Calculated properties

When MgTe in R3m (at 2 GPa) is calculated with r2SCAN meta-GGA, the softest optical mode frequency at q = 0 (negative if unstable) is 33.93 cm^-1, the average lattice thermal conductivity at 300 K is 9.399 W/m-K, the in-plane (⊥ c) lattice thermal conductivity at 300 K is 9.413 W/m-K, the κ_ph ∥ c at 300 K is 9.370 W/m-K and the mean κ_lat of the monoisotopic crystal at T = 300 K is 9.759 W/m-K.

When Ga2YZn2 in I4/mmm (P = 1.5 GPa) is calculated with r2SCAN meta-GGA, the softest optical mode frequency at q = 0 (negative if unstable) is 79.01 cm^-1.

When ordered Sc0.5Ga0.5N in P3m1 (uniaxial [1-100] strain of -4.5%) is calculated with PET-MAD-S 1.6 (machine-learned potential), the softest optical mode frequency at q = 0 (negative if unstable) is 137.7 cm^-1.

We ran PET-OMat-S+D3(BJ) (machine-learned potential) on Cd4S2SeTe in P3m1 and found that its softest optical mode frequency at q = 0 (negative if unstable) is 10.80 cm^-1, its average lattice thermal conductivity at 300 K is 2.356 W/m-K, its in-plane (⊥ c) lattice thermal conductivity at 300 K is 2.647 W/m-K, its κ_ph ∥ c at 300 K is 1.772 W/m-K and its mean κ_lat of the monoisotopic crystal at T = 300 K is 2.387 W/m-K.